PET-OMat-S (machine-learned potential) run on Eu2BiSb2 (Immm) finished: volume = 32.0 Å^3/atom
r2SCAN meta-GGA run on Pt2PdCu3 (P4/mmm) finished: volume = 13.4 Å^3/atom
r2SCAN meta-GGA run on CaTiSeO6 (P312) finished: volume = 12.1 Å^3/atom
PET-OMat-S (machine-learned potential) run on SrCuAs (P-6m2) finished: volume = 22.9 Å^3/atom
vdW-DF2 run on MgCdHg2S4 (P-4m2) finished: volume = 27.6 Å^3/atom
MACE-MPA-0 (machine-learned potential) run on Al2GaPAs2 (Imm2) finished: volume = 22.5 Å^3/atom
HSE06 hybrid DFT run on Nb2CoSi2 (Immm) finished: volume = 13.8 Å^3/atom
DFT (PBEsol) run on KHS (Pmc21) finished: volume = 30.6 Å^3/atom